Computed values

Calculations on MgSn4Te5 (R-3m) with HSE06 (remark: doubtful: it includes the strain energy of another functional's geometry) yield a formation energy of -0.40 eV atom⁻¹.